{"compound": "BaMgGeO4", "space_group": "I-4", "system": "compare: mixture", "method": "BEEF-vdW", "BEEF-vdW formation energy [eV atom⁻¹]": -2.404, "BEEF-vdW ensemble standard deviation of the formation energy [eV atom⁻¹]": 0.241, "ensemble spread of the energy of decomposition into competing phases [meV atom⁻¹]": 10, "fraction of the ensemble in which it is lower in energy than the mixture of competing phases [%]": 0.0}